Calculated properties

| compound | space group | case | theory | remark | formation energy [eV/atom] |
|---|---|---|---|---|---|
| Au2Cu3NiBi2 intermetallic | Amm2 | - | MACE-MPA-0 (machine-learned potential) | - | 0.09 |
| IrCoIn2 intermetallic | P4/mmm | - | DFT (PBEsol) | - | 0.01 |
| tungsten niobium aluminum nitride W3NbAl2N2 | P3m1 | - | DFT-LDA | doubtful: it includes the strain energy of another functional's geometry | -0.37 |
| barium platinum oxide BaPtO3 | Cmcm | - | revTPSS | doubtful: it includes the strain energy of another functional's geometry | -1.42 |
| UMn2 intermetallic | Cmcm | - | PET-OMat-S (machine-learned potential) | doubtful: it relaxed to a cell whose proportions differ from the given one's by over 8% | -0.10 |
| ScHfPb intermetallic | P4/nmm | - | DFT (PBEsol) | - | -0.34 |
| Nb2SiC | P63/mmc | - | r2SCAN meta-GGA | - | -0.64 |
| Ta2NbWCo8 intermetallic | P-4m2 | - | AM05 | doubtful: it includes the strain energy of another functional's geometry | -0.18 |
| zirconium aluminum gallium phosphide Zr6AlGaP | P-6 | - | r2SCAN meta-GGA | - | -0.74 |
| La2HfScGa4 intermetallic | P4/mmm | - | r2SCAN meta-GGA | - | -0.56 |
| GaAl3P3As | R3m | - | DFT-LDA | - | -0.52 |
| Ge7SSe5Te | R3m | - | HSE06 hybrid DFT | doubtful: it includes the strain energy of another functional's geometry | -0.14 |
| ordered Sc0.4In0.2Ga0.4N | P-1 | P-1-ordered, unlike-pair fraction 44% | r2SCAN meta-GGA | doubtful: it includes the strain energy of another functional's geometry | -0.89 |
| B11 TiAu | - | - | RPA@PBEsol | doubtful: it includes the strain energy of another functional's geometry | -0.46 |
| AgHgPS4 | I-4 | - | DFT (PBEsol) | - | -0.23 |
| Cu6SiO8 | F-43m | - | DFT (PBEsol) | - | -0.56 |
| PtSn4 intermetallic | P3121 | - | optB88-vdW | doubtful: it includes the strain energy of another functional's geometry | -0.18 |
| scandium titanium zinc nitride Sc2TiZnN | P4/mmm | - | vdW-DF-C09 | doubtful: it includes the strain energy of another functional's geometry | -1.15 |
| Ba2PtPdGe4 | Amm2 | - | DFT (PBEsol) | - | -0.71 |
| potassium thallium lead bromide KTlPb2Br6 | R3 | - | SCAN | doubtful: it includes the strain energy of another functional's geometry | -1.28 |
| Mg2HfGa intermetallic | P4/mmm | - | MACE-MPA-0 (machine-learned potential) | - | -0.16 |
| Cu3Ag intermetallic | P63/mmc | - | LAK | doubtful: it includes the strain energy of another functional's geometry | 0.14 |
| Ba4SiF4 | C2/m | - | r2SCAN meta-GGA | doubtful: it includes the strain energy of another functional's geometry | -2.74 |
| Hf2OsAl3 intermetallic | P63/mmc | - | HSE06 hybrid DFT | - | -0.65 |
| Ru8Co intermetallic | I4/mmm | - | GAM | - | 0.42 |
| potassium lithium zinc oxide KLiZn3O4 | Cm | - | r2SCAN meta-GGA | - | -1.72 |
| Sr3Mg3SeTeS4 | C2 | - | DFT (PBEsol) | - | -1.63 |
| PdCu6Al7 intermetallic | P2/m | - | DFT-LDA | doubtful: it includes the strain energy of another functional's geometry | -0.29 |
| tungsten molybdenum tin selenide WMo2SnSe8 | P3m1 | - | vdW-DF2 | - | -0.32 |
| TaCoSn intermetallic | P-62m | - | PET-OMat-S (machine-learned potential) | - | -0.02 |
| ordered Fe3Ga0.5In0.5 | P4/mmm | - | SevenNet-0 (machine-learned potential) | - | -0.04 |
| tantalum zinc thallium carbide Ta4ZnTlC2 | P-6m2 | - | r2SCAN meta-GGA | - | -0.38 |